Simulation summary

Task: estimate the DFT (PBEsol) result for BaSiH6 [Fm-3m].
Answer: average volume per atom 17 A^3/atom